- H_i near the SiO2/4H-SiC interface, polar (0001) and (000-1) faces, 1.0 Å into the 4H-SiC from interface 1, the Si face, (0001), of 4H-SiC against SiO2, bonded to 1 C + 1 Si at charge +1, bonded to 3 Si at charge -1: r²SCAN (remark: one site in one model; a metastable level in HSE06; the same calculation in HSE06 missed its lab check) trap energy ET − EV for the +1/0 transition, with EV of 4H-SiC 2.04 eV